Simulation summary

## barium hydride (P63/mmc)
r2SCAN shifted to the HSE06 gap results
n⊥c (λ = 589 nm): 2.20
RI at 589 nm (along c): 2.10